formula & space group & system & functional & remark & result \\
\hline
single Ni adatom on clean MgO(100) & - & - & transition-state theory on HSE06//r²SCAN+rVV10 with r²SCAN+rVV10's prefactor & the same calculation in r2SCAN+rVV10 missed its lab check on barriers; assumes that the spin changes freely along the path & rate per path of hopping in the easiest direction (25 °C) 5.9e+07 s⁻¹; rate per path of hopping in the easiest direction (100 °C) 4.7e+08 s⁻¹; rate per path of hopping in the easiest direction (250 °C) 5e+09 s⁻¹; rate per path of hopping in the easiest direction (400 °C) 1.9e+10 s⁻¹ \\
zirconium(IV) silicate & I4$_1$/amd & complex of La substituting for Zr and La substituting for Zr (La$_\text{Zr}$–La$_\text{Zr}$), charge -1, spin 1/2, about Cs symmetry, nucleus: Si with 4 O at 1.60 to 1.62 Å, 1.62 Å from the atom with the most spin & hybrid DFT (HSE06) & the isotropic part lacks core polarization & isotropic ²⁹Si hyperfine coupling a 24.4 MHz; axial ²⁹Si hyperfine coupling b (A∥ = a + 2b) -0.55 MHz \\